BEEF-vdW on rescaled rev-vdW-DF2 geometries gives Ge in place of one N atom in the top plane of the N-terminated ε-TaN(10-11) surface (Ge relaxes off the site) (remark: the same calculation in rev-vdW-DF2 missed its lab check on pure metals; metastable, as the impurity lies lower away from the site) a substitution energy (Ge taken from solid Ge, N returned to gaseous NH3 minus 3/2 H2) of 1.29 eV and a solute segregation energy (zero at the corresponding site 4.8 Å deep, negative where this site is more stable) of -4.90 eV.

BEEF-vdW on rescaled rev-vdW-DF2 geometries predicts that a single P-for-Pt substitution 4.0 Å under the terminating Si plane of PtSi(011) (axes b < a < c) (remark: the same calculation in rev-vdW-DF2 missed its lab check on pure metals) has a substitutional incorporation energy (P source: gaseous PH3 minus 3/2 H2, Pt sink: crystalline Pt) of 2.37 eV.

RPBE on rescaled rev-vdW-DF2 geometries gives the Ti(0001) slab with a single Pt-for-Ti substitution at 2.2 Å depth (remark: the same calculation in rev-vdW-DF2 missed its lab check on pure metals; magnetic, but relaxed without spin) a substitution energy of Pt for Ti relative to bulk Pt and bulk Ti of -1.48 eV and a solute segregation energy (zero at the corresponding site 4.5 Å deep, negative where this site is more stable) of 0.25 eV.

BEEF-vdW on rescaled rev-vdW-DF2 geometries predicts that a single Zr_Si defect 3.0 Å beneath the Si-terminated NiSi2(111) surface (remark: the same calculation in rev-vdW-DF2 missed its lab check on pure metals) has a substitution energy of Zr for Si relative to bulk Zr and bulk Si of -0.18 eV and a solute segregation energy (zero at the corresponding site 4.6 Å deep, negative where this site is more stable) of -0.34 eV.

RPBE on rescaled rev-vdW-DF2 geometries gives C in place of one Rh atom 4.3 Å below the Al/Rh-terminated RhAl(110) surface (C relaxes off the site) (remark: the same calculation in rev-vdW-DF2 missed its lab check on pure metals) a formation energy of substitutional C at the Rh site with respect to CH4(g) − 2 H2(g) and Rh(s) of 6.86 eV.

RPBE on rescaled rev-vdW-DF2 geometries gives Mo in place of one Zr atom 1.1 Å below the Si-terminated ZrSi2(021) surface (axes c < a < b) (remark: the same calculation in rev-vdW-DF2 missed its lab check on pure metals) a substitution energy of Mo for Zr relative to bulk Mo and bulk Zr of 1.21 eV and a solute segregation energy (zero at the corresponding site 4.6 Å deep, negative where this site is more stable) of -0.55 eV.

RPBE on rescaled rev-vdW-DF2 geometries predicts that the Mo(110) slab with a single Sn-for-Mo substitution at 4.4 Å depth (remark: the same calculation in rev-vdW-DF2 missed its lab check on pure metals) has an impurity formation energy E_form for Sn in place of Mo, relative to the elemental solids α-Sn and Mo of 0.76 eV.

RPBE on r2SCAN geometries gives substitutional Ta on the Ti site in amorphous TiN (mean over sites) (remark: not checked against measurements; a learned potential made the glass) a site-substitution energy against elemental bulk Ta and Ti of 0.98 eV.

RPBE on rescaled rev-vdW-DF2 geometries gives Zn in place of one Si atom 0.6 Å below the Co/Si-terminated CoSi(100) surface (remark: the same calculation in rev-vdW-DF2 missed its lab check on pure metals; the clean slab may be magnetic) a substitution energy of Zn for Si relative to bulk Zn and bulk Si of 1.00 eV.

rev-vdW-DF2 gives substitutional Sn at the Si site 4.2 Å below the Ru/Si-terminated CsCl-type RuSi(110) surface (remark: this method missed its lab check on pure metals) an impurity formation energy E_form for Sn in place of Si, relative to the elemental solids α-Sn and Si of 2.17 eV.

RPBE on rescaled rev-vdW-DF2 geometries gives the NiAl(110) slab with one I atom substituted at the Ni site 2.1 Å below its Al/Ni-terminated surface (remark: the same calculation in rev-vdW-DF2 missed its lab check on pure metals; metastable, as a structure with a displaced host atom lies over 1 eV lower) an energy to replace nickel with iodine, using ferromagnetic solid nickel and gas-phase HI minus ½ H2 as reservoirs of 5.36 eV and a solute segregation energy (zero at the corresponding site 4.2 Å deep, negative where this site is more stable) of -1.03 eV.

rev-vdW-DF2 gives substitutional Cl at the Ti site 4.7 Å below the Si-terminated C54-TiSi2(111) surface (axes a < b < c, Cl relaxes off the site) (remark: this method missed its lab check on pure metals; the clean surface is partly reconstructed) a ΔE for host + HCl(g) → host with Cl replacing one Ti + ½ H2(g) + Ti(s) of 5.50 eV.

rev-vdW-DF2 predicts that the Ti5Si3(0001) slab with one F atom substituted at the Ti site 3.8 Å below its Si/Ti-terminated surface (F relaxes off the site) (remark: this method missed its lab check on pure metals) has a ΔE for host + HF(g) → host with F replacing one Ti + ½ H2(g) + Ti(s) of 3.40 eV.

r2SCAN+rVV10 on rescaled rev-vdW-DF2 geometries gives Zn in place of one Si atom in the top plane of the Si-terminated MnP-type RhSi(011) surface (axes b < a < c) (remark: the same calculation in rev-vdW-DF2 missed its lab check on pure metals) a substitution energy of Zn for Si relative to bulk Zn and bulk Si of 0.87 eV and a solute segregation energy (zero at the corresponding site 4.2 Å deep, negative where this site is more stable) of -0.69 eV.

BEEF-vdW on rescaled rev-vdW-DF2 geometries gives Ru(10-15) (stepped surface) with S on one top-plane Ru site (remark: the same calculation in rev-vdW-DF2 missed its lab check on pure metals) a substitution energy of S for Ru (S referenced to gas-phase H2S minus H2, Ru to solid Ru) of -1.85 eV and a solute segregation energy (zero at the corresponding site 3.9 Å deep, negative where this site is more stable) of -3.74 eV.

RPBE on rescaled rev-vdW-DF2 geometries gives a single B impurity on a subsurface Co site 1.9 Å deep in ferromagnetic Co(0001) (remark: the same calculation in rev-vdW-DF2 missed its lab check on pure metals) a ΔE for host + BH3(g) → host with B replacing one Co + 3/2 H2(g) + Co(s, ferromagnetic) of 0.33 eV and a solute segregation energy (zero at the corresponding site 4.0 Å deep, negative where this site is more stable) of 0.08 eV.

r2SCAN+rVV10 on rescaled rev-vdW-DF2 geometries predicts that a single Ru_Si defect 1.5 Å beneath the Si-terminated CoSi2(111) surface (remark: the same calculation in rev-vdW-DF2 missed its lab check on pure metals; the thin clean slab is slightly more stable with its upper planes slid) has a substitution energy of Ru for Si relative to bulk Ru and bulk Si of 0.74 eV and a solute segregation energy (zero at the corresponding site 6.1 Å deep, negative where this site is more stable) of 0.31 eV.

r2SCAN+rVV10 on rescaled rev-vdW-DF2 geometries predicts that stepped Rh(211) with one Rh atom at a depth of 0.7 Å replaced by Ti (remark: the same calculation in rev-vdW-DF2 missed its lab check on pure metals; the slab may have a lower magnetic state) has a substitution energy of Ti for Rh relative to bulk Ti and bulk Rh of -2.62 eV and a solute segregation energy (zero at the corresponding site 4.5 Å deep, negative where this site is more stable) of -0.25 eV.

BEEF-vdW on rescaled rev-vdW-DF2 geometries gives the Hf_Mo defect 3.1 Å beneath the Si-terminated surface of tetragonal MoSi2(112) (remark: the same calculation in rev-vdW-DF2 missed its lab check on pure metals) a substitution energy of Hf for Mo relative to bulk Hf and bulk Mo of 0.83 eV and a solute segregation energy (zero at the corresponding site 5.0 Å deep, negative where this site is more stable) of -0.39 eV.

rev-vdW-DF2 gives Sb in place of one Ta atom 2.2 Å below the Ta(110) surface (remark: this method missed its lab check on pure metals) a substitutional incorporation energy (Sb source: gaseous SbH3 minus 3/2 H2, Ta sink: crystalline Ta) of -1.12 eV and a solute segregation energy (zero at the corresponding site 4.6 Å deep, negative where this site is more stable) of 0.54 eV.

r2SCAN+rVV10 on rescaled rev-vdW-DF2 geometries gives a single Zn_Al defect 5.4 Å beneath the Al-terminated Al3Ti(110) surface (remark: the same calculation in rev-vdW-DF2 missed its lab check on pure metals) a substitution energy of Zn for Al relative to bulk Zn and bulk Al of 0.53 eV.

rev-vdW-DF2 gives a single Ga-for-Ta substitution 4.2 Å under the terminating Si plane of TaSi2(10-12) (remark: this method missed its lab check on pure metals) a substitutional incorporation energy (Ga source: gaseous GaH3 minus 3/2 H2, Ta sink: crystalline Ta) of 2.39 eV.

BEEF-vdW on rescaled rev-vdW-DF2 geometries predicts that WSi2(112) (tetragonal, Si termination) with W on one top-plane Si site (remark: the same calculation in rev-vdW-DF2 missed its lab check on pure metals) has a substitution energy of W for Si relative to bulk W and bulk Si of 2.44 eV and a solute segregation energy (zero at the corresponding site 4.4 Å deep, negative where this site is more stable) of 0.11 eV.

r2SCAN+rVV10 on rescaled rev-vdW-DF2 geometries predicts that I replacing one Si atom at a depth of 3.5 Å in Ni-terminated δ-Ni2Si(100) (axes b < a < c, I relaxes off the site) (remark: the same calculation in rev-vdW-DF2 missed its lab check on pure metals; the clean slab may be magnetic; a host atom moved far off its site) has a ΔE for host + HI(g) → host with I replacing one Si + ½ H2(g) + Si(s) of 3.93 eV.

BEEF-vdW on rescaled rev-vdW-DF2 geometries predicts that a single Si-for-Ta substitution 4.0 Å under the terminating Al plane of Al3Ta(110) (Si relaxes off the site) (remark: the same calculation in rev-vdW-DF2 missed its lab check on pure metals) has a substitution energy of Si for Ta relative to bulk Si and bulk Ta of 2.40 eV.

RPBE on rescaled rev-vdW-DF2 geometries predicts that In in place of one Nb atom 4.6 Å below the Nb(110) surface (remark: the same calculation in rev-vdW-DF2 missed its lab check on pure metals) has a substitutional incorporation energy (In source: gaseous InH3 minus 3/2 H2, Nb sink: crystalline Nb) of -1.77 eV.

RPBE on rescaled rev-vdW-DF2 geometries gives the RuAl(110) slab with one W atom substituted at the Ru site 4.2 Å below its Al/Ru-terminated surface (remark: the same calculation in rev-vdW-DF2 missed its lab check on pure metals) a substitution energy of W for Ru relative to bulk W and bulk Ru of 1.26 eV.

rev-vdW-DF2 predicts that Ru in place of one Ni atom in the top plane of the ferromagnetic Ni(100) surface (remark: this method missed its lab check on pure metals) has a substitution energy of Ru for Ni relative to solid Ru and ferromagnetic bulk Ni of 0.75 eV and a solute segregation energy (zero at the corresponding site 5.2 Å deep, negative where this site is more stable) of 0.26 eV.

r2SCAN+rVV10 on rescaled rev-vdW-DF2 geometries predicts that the NiSi(111) slab with one Mg atom substituted at the Si site 2.5 Å below its Ni/Si-terminated surface (axes b < a < c) (remark: the same calculation in rev-vdW-DF2 missed its lab check on pure metals) has a substitution energy of Mg for Si relative to bulk Mg and bulk Si of 0.74 eV and a solute segregation energy (zero at the corresponding site 4.9 Å deep, negative where this site is more stable) of 0.04 eV.

PBEsol on r2SCAN geometries predicts that W on Ni's site in amorphous Ni50Ta50 (mean over sites) (remark: not checked against measurements; a learned potential made the glass; only 2 sites gave a value) has a site-substitution energy against elemental bulk W and Ni of 1.25 eV.

RPBE on rescaled rev-vdW-DF2 geometries predicts that Ta in place of one Cu atom in the top plane of the Cu(111) surface (remark: the same calculation in rev-vdW-DF2 missed its lab check on pure metals) has a substitution energy of Ta for Cu relative to bulk Ta and bulk Cu of 1.69 eV and a solute segregation energy (zero at the corresponding site 4.1 Å deep, negative where this site is more stable) of 0.52 eV.

RPBE on rescaled rev-vdW-DF2 geometries gives Ru in place of one Pt atom 4.6 Å below the Pt(111) surface (remark: the same calculation in rev-vdW-DF2 missed its lab check on pure metals) a substitution energy of Ru for Pt relative to bulk Ru and bulk Pt of 0.01 eV.